At the r²SCAN level, Si3Ge (P-4m2) with V on 2.08% of the Si sites (7.5×10²⁰ cm⁻³) (ordered alloy, periodic array of neutral dopants, site beside 2 Si and 2 Ge, at the undoped r2SCAN lattice, site symmetry mm2, no spin-orbit coupling) (remark: not checked against measurements; another form is close in energy, and other methods may prefer it) shows a percentage contribution of vanadium to the conduction band minimum (CBM) of 1.3 % and a CB edge exchange splitting (minority spin minus majority spin) of 0.002 eV.